Simulation summary

1. K2YUTe4 in P2/m, No. 10: r²SCAN+rVV10 electron density of states mass 0.91 m_e, effective density of conduction states at 300 K 2.2e+19 per cm³, distance to the next conduction band of its spin 0.02 eV, hole mass 3.1 m_e, hole density of states mass 5.5 m_e, effective density of valence states at 300 K 3.2e+20 per cm³
2. Tl3Np3GeS8 in R-3m, No. 166: r²SCAN+rVV10 electron density of states mass 5.8 m_e, effective density of conduction states at 300 K 3.5e+20 per cm³, distance to the next conduction band of its spin 0.00 eV, distance to the conduction bottom of the other spin 0.87 eV, hole mass 5.5 m_e, hole density of states mass 3.2 m_e
3. C3H6BrLiN2 in P21/c, No. 14: r²SCAN+rVV10 electron density of states mass 4.0 m_e, effective density of conduction states at 300 K 2e+20 per cm³, distance to the next conduction band 0.00 eV, hole mass 3.4 m_e, hole density of states mass 4.8 m_e, effective density of valence states at 300 K 2.7e+20 per cm³
4. Tl4VF7 in C2/m, No. 12: r²SCAN+U electron density of states mass 16 m_e, effective density of conduction states at 300 K 1.6e+21 per cm³, distance to the next conduction band of its spin 0.34 eV, hole density of states mass 24 m_e, effective density of valence states at 300 K 2.9e+21 per cm³, distance to the next valence band of its spin 0.14 eV
5. RbAg3ZrS4 in P-43m, No. 215: r²SCAN+rVV10 electron density of states mass 0.35 m_e, effective density of conduction states at 300 K 5.1e+18 per cm³, distance to the next conduction band 1.28 eV, hole mass 0.94 m_e, hole density of states mass 2.3 m_e, effective density of valence states at 300 K 8.8e+19 per cm³
6. CsNa2Pb2Br7 in I4/mmm: r²SCAN+rVV10 electron density of states mass 0.65 m_e, effective density of conduction states at 300 K 1.3e+19 per cm³, distance to the next conduction band 0.00 eV, hole mass 0.32 m_e, hole density of states mass 0.81 m_e, effective density of valence states at 300 K 1.8e+19 per cm³
7. C11H16N2O3 in P-1, No. 2: r²SCAN+rVV10 electron density of states mass 21 m_e, effective density of conduction states at 300 K 2.3e+21 per cm³, distance to the next conduction band 0.00 eV, hole mass 3.8 m_e, hole density of states mass 7.3 m_e, effective density of valence states at 300 K 5e+20 per cm³
8. Ca2LuWO6 in C2/m, No. 12: r²SCAN+U electron density of states mass 2.4 m_e, effective density of conduction states at 300 K 9.6e+19 per cm³, distance to the next conduction band of its spin 0.11 eV, hole mass 5.3 m_e, hole density of states mass 8.2 m_e, effective density of valence states at 300 K 5.9e+20 per cm³